Simulation summary

Compound	Case	Theory	Remark	Calculated mean energy of the Se p level in the gap (above the valence band edge) [eV]	Calculated bottom of the Se p level in the gap (above the valence band edge) [eV]	Calculated top of the Se p level in the gap (above the valence band edge) [eV]	Occupancy of the Se p level in the band gap [%]	Share on Se of the Se p level in the gap [%]
ZnO (P63mc) with Se on 6.25% of the O sites (2.6×10²¹ cm⁻³)	periodic array of neutral dopants, at the undoped r2SCAN lattice, no spin-orbit coupling	DFT-r2SCAN	not checked against measurements; the valence band edge is ill-defined	0.26	-0.10	0.66	100	30
InGaZnO4 (R3m) with Se on 2.78% of the O sites (1.4×10²¹ cm⁻³)	crystal with Ga and Zn in separate layers, periodic array of neutral dopants, site beside 1 Ga and 3 Zn, at the undoped r2SCAN lattice, site symmetry m, no spin-orbit coupling	LAK on r2SCAN geometries	not checked against measurements; another form is close in energy, and other methods may prefer it; the valence band edge is ill-defined	0.27	0.04	0.49	100	31